{"compound": "orthorhombic Nb₂W₃Mo₂", "space_group": "Fmm2, #42", "method": "MACE-MPA-0 (machine-learned potential)", "formation enthalpy [eV atom⁻¹]": -0.03}
{"compound": "beta-Si₃N₄", "space_group": "P6₃/m, #176", "system": "oxygen replacing nitrogen (site 1 of 2), 1 in 16", "method": "vdW-DF-cx", "remark": "doubtful", "M_tot per cell [μB]": 0.099, "highest spin magnetic moment among all atomic sites [μB]": 0.009}
{"compound": "hexagonal LuAl₃", "space_group": "P6₃/mmc, #194", "system": "cadmium replacing aluminum, 1 in 18", "method": "PET-OMat-S (machine-learned potential)", "substitutional energy [eV]": 0.39}
{"compound": "RuCoSi4", "space_group": "C2/m", "system": "(110) surface, 3.6 Å film", "method": "DFT (r2SCAN)", "DOS near E_F (about ±0.2 eV) [states/eV per atom]": 0.599}
{"compound": "rhombohedral InAlPAs(112̄0) surface", "space_group": "R3m, #160", "system": "10.3 Å film", "method": "DFT-PBE", "E_vac − E_VBM [eV]": 5.17}
{"compound": "tetragonal ordered W₀.₅Mo₀.₅O₃", "space_group": "P4mm, #99", "system": "hydrogen replacing oxygen (next to 1 Mo), 1 in 24", "method": "DFT-PBEsol", "substitutional energy [eV]": 2.79}
{"compound": "VO2", "system": "(100) film, about 9 Å thick, with Se for the outermost O", "method": "DFT-PBE", "DOS near E_F (about ±0.2 eV) [states/eV per atom]": 0.467, "spin polarisation near the Fermi level [%]": 72.17, "highest spin magnetic moment among all atomic sites [μB]": 1.069}
{"compound": "rhombohedral BiSb₃Se₂Te₄", "space_group": "R3m, #160", "method": "PET-MAD-S 1.6+D3(BJ) (machine-learned potential)", "formation enthalpy [eV atom⁻¹]": -0.23}